Computed values

thermal ALD of CoSi2 on Si-terminated CoSi2(111) from Co(EtCp)2, then SiH2Cl2, doses: 10 Pa for 2 s then 100 Pa for 10 s, with 5 s purges by a mean-field microkinetic model on r2SCAN+rVV10//rev-vdW-DF2 (worse than guessing on published processes) (remark: this model missed its lab check; growth from the precursor alone may be false; the model has no sink for the precursor's carbon, so any that stays limits growth; no growth of CoSi2, with solid C favoured; that may be false, as this functional puts deposition too far uphill; not yet steady) -> net Co growth per cycle (400 °C) 0.00 atoms/nm², net Si growth per cycle (400 °C) 0.0085 atoms/nm²
gas-phase oxidative addition of SiH2Cl2 to IrH(CO)3 to form IrH2(SiHCl2)(CO)3 by ωB97X-D3(BJ) -> Hirshfeld charge on the Ir in the product -0.03 e
oxygen-deficient Bi-doped rutile TiO2 (2 Ti-site Bi and 1 O vacancy in 16 f.u.), lowest arrangement found, stress-free, space group Cm, the ideal rutile cell's axes a ≤ b, single domain at 0 K and fixed strain by DFT-LDA (remark: the same calculation in r2SCAN+rVV10 missed its lab check; the rutile cell can't hold a distortion that may lower it; seems to include a switch that may be irreversible; the cell is polar, so this may be a frozen ferroelectric's response; undoped rutile TiO2 comes out much too soft) -> permittivity between fields of ±1 MV/cm (along c) 291, polarization induced by 1 MV/cm (along c, in the stiffer sense) 13.86 μC/cm², energy density stored at 1 MV/cm (along c, in the stiffer sense) 5.79 J/cm³, polarization induced by 1 MV/cm (along c, in the softer sense) 37.48 μC/cm², energy density stored at 1 MV/cm (along c, in the softer sense) 12.15 J/cm³
reaction Ru(C2H5)Cp(CO)2* → Ru(cyclo[CCHCHCHCH])(C2H5)(CO)2* + H* on Ru(0001) precovered with 10.1 O per nm², 1.59 nm² cell by rev-vdW-DF2 (remark: this method missed its lab check on clean surfaces' barriers) -> activation barrier from the adsorbed reactant 1.12 eV
Xe–Os pair (neutral atoms, isolated), lowest electronic state found, relative to the separate atoms by scalar-relativistic CCSD(T) (remark: not checked against measurements; lacks spin-orbit coupling, which matters here) -> interaction energy (2 Å apart) 5.328 eV, interaction energy (2.4 Å apart) 1.370 eV, interaction energy (2.6 Å apart) 0.725 eV, interaction energy (2.8 Å apart) 0.427 eV, interaction energy (3 Å apart) 0.264 eV, interaction energy (3.25 Å apart) 0.136 eV
the aqueous cleavage of the As-O bond of As(OH)2-OAs(OH)2 (a cluster model of the native oxide of a III-V compound of As) by acid hydrolysis with H3O⁺, 3 further explicit waters, etchant at 1 mol/L, associative path by PBE0-D3(BJ)/SMD//B3LYP-D4 (remark: this method missed its lab check; the change with temperature is unreliable; probably too high, as the hydronium must stay beside the bond) -> log10 of the Eyring rate per bond in s⁻¹ (80 °C, 1 mol/L of etchant) 2.6, log10 of the Eyring rate per bond in s⁻¹ (160 °C, 1 mol/L of etchant) 2.9
gaseous Mg(OEt)2 by PBE0-D3(BJ) -> Mg-O distance (centre to ligand) 1.758 Å, intrinsic atomic orbital charge on the central Mg 1.75 e, Bader charge on the central Mg 1.77 e
GaAs (F-43m) at a substitutional Se doping level of 3.4×10²⁰ cm⁻³ (As-site dopant fraction x = 1.56%), periodic array of neutral dopants, at the undoped r2SCAN lattice, no spin-orbit coupling by r2SCAN meta-GGA (remark: the same calculation in HSE06 missed its lab check; the sampled k-points may miss some valleys) -> rise of the absorption edge (undoped host with as many electrons in jellium) 0.663 eV, optical effective mass (undoped host with as many electrons in jellium) 0.176 m_e, unscreened plasma energy (undoped host with as many electrons in jellium) 1.64 eV
reaction Sc(N(CH3)2)2* → Sc(N(CH3)2)* + N(CH3)2* on Al/Sc-terminated Al3Sc(111) by harmonic transition-state theory on optB88-vdW//rev-vdW-DF2 (remark: the same calculation in rev-vdW-DF2 missed its lab check on barriers) -> log10 of the forward rate constant in s⁻¹ (200 °C) 2.8, log10 of the forward rate constant in s⁻¹ (300 °C) 4.8, log10 of the forward rate constant in s⁻¹ (400 °C) 6.1, log10 of the backward rate constant in s⁻¹ (300 °C, per site at unit coverages) 10.9
β-Si3N4(0001) surface with 6.0 NH2/nm² and 6.0 NH/nm², reaction N-AlCl2* + NH3 → N-AlCl(NH2)* + HCl (co-reactant's ligand exchange; following N-H* + AlCl3 → N-AlCl2* + HCl; the grafted Al is bonded to one N and two NH2 of the surface), 1.50 nm² cell by transition-state theory on rev-vdW-DF2//r2SCAN+rVV10 (remark: r2SCAN+rVV10 missed its lab check on barriers; the products lie above the transition state) -> log10 of the rate constant of crossing the barrier in s⁻¹ (from an intermediate, 300 °C) 5.7, log10 of the rate constant of crossing the barrier in s⁻¹ (from an intermediate, 400 °C) 6.8
gas-phase reaction Pt(CH3)2(cod) → Pt(CH3)(cod) + CH3, cod: 1,5-cyclooctadiene by RPBE//PBE0-D3(BJ) (remark: not checked against measurements) -> reaction enthalpy at 298 K 252.5 kJ/mol
[Ni(H3SiO4)(OH)(H2O)4]⁰(aq), octahedral, triplet, ligand bound by 1 O, protonated at O ×3; ligand, in any protonation state: silicate by ωB97M-V/SMD//B3LYP-D4 with no outer waters -> Wiberg bond order from Ni to the ligand's O 0.21, Wiberg bond order from Ni to hydroxide 0.25, lowest Wiberg bond order from Ni to water 0.13, highest Wiberg bond order from Ni to water 0.15
the gas-phase ion-pair formation e⁻ + ZnMe(tBu) → ZnMe⁻ + tBu⁺ + e⁻ by PBE0-D3(BJ)//ωB97X-D3(BJ) (remark: not checked against measurements) -> thermochemical threshold energy at 0 K 8.36 eV
Pt(111) without adsorbates, one impact of a neutral 6.8 eV Xe atom, incident at 45° from the normal, on a line that passes 0.89 Å from Pt at the top and 1.11 Å from Pt at the top, slab at 0 K, depths below the host's highest atom, negative above it by r2SCAN molecular dynamics (remark: one trajectory, not a mean) -> gain in potential energy (at 118.7 fs) 3.35 eV, gain in potential energy (at 141.7 fs) 1.64 eV, gain in potential energy (at 200.7 fs) 1.83 eV, gain in potential energy (at 229.4 fs) 2.11 eV, gain in potential energy (at 258.1 fs) 1.85 eV, gain in potential energy (at 315.9 fs) 1.47 eV
θ-CuAl2, V_Cu center by RPBE (remark: not checked against measurements) -> lowest principal value of the elastic dipole (positive if it expands the crystal) -4.1 eV, middle principal value of the elastic dipole (positive if it expands the crystal) -3.6 eV, highest principal value of the elastic dipole (positive if it expands the crystal) -3.6 eV
the aqueous equilibrium [WO2Cl(OH)2(H2O)]⁻ + Cl⁻ + H⁺ ⇌ [WO2Cl2(OH)(H2O)]⁻ + H2O by ωB97M-V/SMD//B3LYP-D4 with no outer waters and a literature proton hydration energy (remark: not checked against measurements, and ωB97M-V/SMD's mean absolute error on binding constants is 8.1 log units) -> log10 of the equilibrium constant at 25 °C 3.0, standard Gibbs energy of reaction at 25 °C -16.9 kJ/mol